Simulation summary

| Formula | Method | K0 [GPa] | observed |
|---|---|---|---|
| fluorite CaF2 | rVV10 | 87 | bulk modulus = 82 GPa |